First-principles data

| Crystal | Symmetry | Case | Functional | Theoretical band gap [eV] |
|---|---|---|---|---|
| C<sub>4</sub>H<sub>8</sub>N<sub>2</sub>O<sub>2</sub>Se | P-1 | (010) biaxial strain, ε = -1% | rVV10 | 2.19 |
| CO2-III | Cmce | at 2 GPa | r2SCAN+rVV10 | 7.16 |
| titanium molybdenum rhenium telluride (TiMoReTe<sub>6</sub>) | Cm | - | rev-vdW-DF2 | 0.00 |
| Sc5HfCu4 | P4/mmm | - | vdW-DF-cx | 0.00 |